DFT results

formula  space group  observed  method  result
Zr3VSb5  #193  -  DFT-PBE  density 7.64 g/cm³; cohesive energy 4.49 eV/atom; states at Fermi level 0.85 per eV per atom
Tl2MgO4  #91  -  DFT-r2SCAN  density 8.64 g/cm³; energy above competing phases 19 meV/atom; cohesive energy 3.85 eV/atom
Ti2CN  #166  -  DFT-r2SCAN  density 5.16 g/cm³; energy above competing phases 1 meV/atom; cohesive energy 6.94 eV/atom; states at Fermi level 0.33 per eV per atom
iron monoxide (FeO)  #15  FeO (wüstite, Fm-3m): density = 5.7 g/cm³  r2SCAN+U  density 5.78 g/cm³; energy above competing phases 28 meV/atom